Simulation summary

compound  space group  functional  result
Cu3NbTeSe3  R3m  r2SCAN + spin-orbit coupling  SOC-induced valence-band spin splitting 0.00 meV; VB spin-splitting coefficient α 0.09 eV Å; energy separation of the spin-split conduction bands 0.00 meV; SOC-induced spin-splitting parameter α (conduction band) 0.08 eV Å
NaAg(CO3)2  R-3  r2SCAN  C–O nearest-neighbor distance 1.28 Å; Ag–O nearest-neighbor distance 2.20 Å; Na–O nearest-neighbor distance 2.35 Å
CsYZnO3  Cmcm  r2SCAN  me* (DOS) 0.39 m₀; effective density of states in the conduction band at 300 K 6e+18 per cm³; energy offset of the second conduction band from the first 1.52 eV; effective hole mass 5.6 m₀; effective hole mass for density of states calculations 16 m₀; Nv at 300 K 1.7e+21 per cm³
LaNiGe  I41md  r2SCAN  unscreened plasma energy of the conduction electrons 2.76 eV; minimum Drude plasma frequency over polarization directions 2.33 eV; lowest plasmon excitation energy 13.80 eV; negative of the ratio of the real to the imaginary part of the permittivity at 633 nm 0.25; solar absorptance of an opaque sample 46 %; visible light transmission (VLT) through a 10 nm film 36 %
Ag2ZnMnO4  P2/m  r2SCAN+U  maximum sphere-projected spin moment 2.71 μ_B
GdCu5  F-43m  r2SCAN  CIELAB lightness L* 80; color coordinate a* 4; b* (CIELAB color) 1; CIE 1976 a,b chroma 4
Rb2VI4Cl2  C2/m  r2SCAN+U+rVV10  absolute value of the spin moment μS at the V site (SOC included) 1.04 μ_B
C12H14Br2N2O4Zn  P-1  r2SCAN+rVV10  C 2p orbital occupancy per atom 2.7; DOS-weighted average of E − E_VBM over occupied C 2p states -5.37 eV; O 2p orbital occupancy per atom 4.4; DOS-weighted average of E − E_VBM over occupied O 2p states -3.91 eV; Br 4p orbital occupancy per atom 5.7; DOS-weighted average of E − E_VBM over occupied Br 4p states -1.09 eV
NbV2W  Fm-3m  r2SCAN  Fermi-level DOS projected onto Nb 4d orbitals (per eV per Nb atom) 0.97; Fermi-level DOS projected onto V 3d orbitals (per eV per V atom) 1.35; Fermi-level DOS projected onto W 5d orbitals (per eV per W atom) 0.68
CsK2ZrCl8  P2/m  r2SCAN+rVV10  E_f -2.13 eV atom⁻¹
InAlSe3  P61  r2SCAN + spin-orbit coupling  SOC-corrected r2SCAN band gap 2.11 eV
CaEuPd4Tl2  P-6m2  r2SCAN  Pd–Tl nearest-neighbor distance 2.80 Å; Ca–Pd nearest-neighbor distance 2.98 Å; Eu–Pd nearest-neighbor distance 3.05 Å